Calculated properties

Q: What does ωB97M-V//ωB97X-D3(BJ) give for the gas-phase ion-pair formation e⁻ + i-C3F7OCH3 → (CF3)2CFOCH2⁺ + H⁻ + e⁻ (parent molecule: heptafluoroisopropyl methyl ether) (remark: not checked against measurements)?
A: The 0 K thermochemical threshold energy is 11.37 eV.

Q: What does B2GP-PLYP-D3(BJ)//ωB97X-D3(BJ) give for the gas-phase ion-pair formation e⁻ + HfCl2(NMe2)2 → HfCl(NMe2)2⁺ + Cl⁻ + e⁻ (remark: not checked against measurements)?
A: The 0 K thermochemical threshold energy is 7.93 eV.

Task: estimate the PBE0-D3(BJ)//ωB97X-D3(BJ) result for the gas-phase dissociative ionization e⁻ + Zr(vinyl)Cl3 → ZrCl3 + C2H3⁺ + 2 e⁻ (remark: not checked against measurements).
Answer: 0 K thermochemical threshold energy 12.01 eV

Q: What does r²SCAN-D4//ωB97X-D3(BJ) give for the gas-phase dissociative electron attachment e⁻ + GeCl(NMe2)2 → GeCl(NMe2) + NMe2⁻ (remark: not checked against measurements)?
A: The 0 K thermochemical threshold energy is 0.50 eV.

Q: What does r²SCAN-D4//ωB97X-D3(BJ) give for the reaction RuHF2(g) + e⁻ → RuF2(g) + H⁻(g) (remark: not checked against measurements)?
A: The 0 K thermochemical threshold energy is 1.80 eV.

Q: What does r²SCAN-D4//ωB97X-D3(BJ) give for Mo(CO)2⁻ formation through loss of neutral NH3 in DEA to gaseous Mo(CO)2(NH3) (remark: not checked against measurements; a ground state's spin is unsure)?
A: The 0 K thermochemical threshold energy is -0.18 eV.

Q: What does B2GP-PLYP-D3(BJ)//ωB97X-D3(BJ) give for the gas-phase ion-pair formation e⁻ + AsH2(OEt) → AsH2⁻ + OEt⁺ (rearranged) + e⁻ (remark: not checked against measurements)?
A: The 0 K thermochemical threshold energy is 8.01 eV.

Task: estimate the CCSD(T)//ωB97X-D3(BJ) result for the reaction SrF<sub>2</sub>(g) + e⁻ → SrF(g) + F⁻(g) (remark: not checked against measurements).
Answer: 0 K thermochemical threshold energy 2.53 eV

Q: What does ωB97M-V//ωB97X-D3(BJ) give for the gas-phase dissociative electron attachment e⁻ + SiMeF3 → SiMeF2 + F⁻ (remark: not checked against measurements)?
A: The 0 K thermochemical threshold energy is 3.74 eV.

Task: estimate the B2GP-PLYP-D3(BJ)//ωB97X-D3(BJ) result for dissociative ionization of gaseous AuCl(PH<sub>3</sub>) into Au(PH<sub>3</sub>) + Cl⁺ + 2 e⁻ by electron impact (remark: not checked against measurements).
Answer: 0 K thermochemical threshold energy 17.33 eV

Task: estimate the B2GP-PLYP-D3(BJ)//ωB97X-D3(BJ) result for the gas-phase dissociative ionization e⁻ + CoI(CO)2 → CoI(CO)⁺ + CO + 2 e⁻ (remark: not checked against measurements; a ground state's spin is unsure).
Answer: 0 K thermochemical threshold energy 10.02 eV

Q: What does r²SCAN-D4//ωB97X-D3(BJ) give for the gas-phase dissociative electron attachment e⁻ + Fe(allyl) → Fe⁻ + allyl (remark: not checked against measurements; a ground state's spin is unsure)?
A: The 0 K thermochemical threshold energy is 1.23 eV.

Task: estimate the ωB97M-V//ωB97X-D3(BJ) result for the gas-phase ion-pair formation e⁻ + Zr(O)H → ZrO⁺ + H⁻ + e⁻ (remark: not checked against measurements).
Answer: 0 K thermochemical threshold energy 8.68 eV

Task: estimate the r²SCAN-D4//ωB97X-D3(BJ) result for the gas-phase dissociative ionization e⁻ + SnF4(AsH3) → SnF3(AsH3) + F⁺ + 2 e⁻ (remark: not checked against measurements).
Answer: 0 K thermochemical threshold energy 22.10 eV

Task: estimate the B2GP-PLYP-D3(BJ)//ωB97X-D3(BJ) result for the gas-phase dissociative electron attachment e⁻ + PdCp(OH) → Pd(OH)⁻ + Cp (remark: not checked against measurements; a ground state's spin is unsure).
Answer: 0 K thermochemical threshold energy 0.84 eV

Task: estimate the PBE0-D3(BJ)//ωB97X-D3(BJ) result for the gas-phase ion-pair formation e⁻ + SiH2(NCMe) → SiH(NCMe)⁺ + H⁻ + e⁻ (NCMe: acetonitrile) (remark: not checked against measurements).
Answer: 0 K thermochemical threshold energy 8.75 eV

Q: What does B2GP-PLYP-D3(BJ)//ωB97X-D3(BJ) give for the gas-phase ion-pair formation e⁻ + Zn(nBu) → Zn⁺ + nBu⁻ + e⁻ (remark: not checked against measurements)?
A: The 0 K thermochemical threshold energy is 9.85 eV.

Q: What does r²SCAN-D4//ωB97X-D3(BJ) give for the gas-phase ion-pair formation e⁻ + GeH(OMe) → GeH⁻ + OCH3⁺ (rearranged) + e⁻ (remark: not checked against measurements)?
A: The 0 K thermochemical threshold energy is 9.71 eV.

Task: estimate the ωB97M-V//ωB97X-D3(BJ) result for the gas-phase ion-pair formation e⁻ + W(OMe)2 → W(OMe)⁺ + OCH3⁻ + e⁻ (remark: not checked against measurements; a ground state's spin is unsure).
Answer: 0 K thermochemical threshold energy 10.89 eV

Task: estimate the PBE0-D3(BJ)//ωB97X-D3(BJ) result for the gas-phase dissociative ionization e⁻ + C2HF3 → C2F3⁺ + H + 2 e⁻ (parent molecule: trifluoroethylene) (remark: a ground state's spin is unsure).
Answer: 0 K thermochemical threshold energy 14.69 eV

Task: estimate the ωB97M-V//ωB97X-D3(BJ) result for the gas-phase dissociative electron attachment e⁻ + POBr2 → POBr⁻ + Br (remark: not checked against measurements).
Answer: 0 K thermochemical threshold energy -0.53 eV

Q: What does B2GP-PLYP-D3(BJ)//ωB97X-D3(BJ) give for the gas-phase dissociative ionization e⁻ + GeH3(iBu) → GeH3 + iBu⁺ (rearranged) + 2 e⁻ (remark: not checked against measurements)?
A: The 0 K thermochemical threshold energy is 9.66 eV.

Q: What does PBE0-D3(BJ)//ωB97X-D3(BJ) give for the reaction VO(OH)<sub>3</sub>(g) + e⁻ → V(OH)<sub>3</sub>⁻(g) + O(g) (remark: not checked against measurements)?
A: The 0 K thermochemical threshold energy is 4.94 eV.

Task: estimate the B2GP-PLYP-D3(BJ)//ωB97X-D3(BJ) result for the gas-phase dissociative electron attachment e⁻ + ScCl2(NEtMe) → ScCl2⁻ + NEtMe (remark: not checked against measurements).
Answer: 0 K thermochemical threshold energy 2.46 eV

Task: estimate the CCSD(T)//ωB97X-D3(BJ) result for dissociative ionization of gaseous InH<sub>2</sub>Br into InH<sub>2</sub> + Br⁺ + 2 e⁻ by electron impact (remark: not checked against measurements).
Answer: 0 K thermochemical threshold energy 15.34 eV

Q: What does B2GP-PLYP-D3(BJ)//ωB97X-D3(BJ) give for the reaction CBr<sub>2</sub>I<sub>2</sub>(g) + e⁻ → CBr<sub>2</sub>I(g) + I⁻(g) (remark: not checked against measurements)?
A: The 0 K thermochemical threshold energy is -1.23 eV.

Task: estimate the CCSD(T)//ωB97X-D3(BJ) result for the gas-phase dissociative electron attachment e⁻ + GaHEt2 → GaEt2 + H⁻ (remark: not checked against measurements).
Answer: 0 K thermochemical threshold energy 2.71 eV

Task: estimate the B2GP-PLYP-D3(BJ)//ωB97X-D3(BJ) result for the gas-phase dissociative ionization e⁻ + ZnMe(OtBu) → Zn(OtBu)⁺ + CH3 + 2 e⁻ (remark: not checked against measurements).
Answer: 0 K thermochemical threshold energy 11.14 eV

Task: estimate the ωB97M-V//ωB97X-D3(BJ) result for the O⁺ + I + 2e⁻ channel of gas-phase IO electron ionization (remark: not checked against measurements).
Answer: 0 K thermochemical threshold energy 15.94 eV

Q: What does ωB97M-V//ωB97X-D3(BJ) give for the gas-phase dissociative ionization e⁻ + InH2(NEt2) → InH2 + NEt2⁺ (rearranged) + 2 e⁻ (remark: not checked against measurements)?
A: The 0 K thermochemical threshold energy is 7.74 eV.

Q: What does ωB97M-V//ωB97X-D3(BJ) give for neutral loss of NH<sub>2</sub> on electron ionization of gaseous AlH(NH<sub>2</sub>) (products: AlH⁺ + NH<sub>2</sub> + 2 e⁻) (remark: not checked against measurements)?
A: The 0 K thermochemical threshold energy is 11.12 eV.

Q: What does PBE0-D3(BJ)//ωB97X-D3(BJ) give for the reaction MoHF(g) + e⁻ → MoH(g) + F⁻(g) (remark: not checked against measurements)?
A: The 0 K thermochemical threshold energy is 1.67 eV.